## CsScS2O8 (P-3m1), on the lattice of RbScS2O8
r²SCAN results
static dielectric constant: 6.4

## MgSiPSb (Cc)
r²SCAN results
remark: doubtful
static dielectric constant: 11.9